Simulation summary

## Cu7Ag [Fm-3m]
anisotropic Eliashberg theory in r2SCAN results
superconducting temperature by anisotropic Eliashberg theory in r2SCAN, with any correction for spin-orbit coupling: 0.0 K

## In<sub>7</sub>Mg<sub>2</sub> [P-31m]
anisotropic Eliashberg theory in r2SCAN results
superconducting temperature by anisotropic Eliashberg theory in r2SCAN, with any correction for spin-orbit coupling: 3.0 K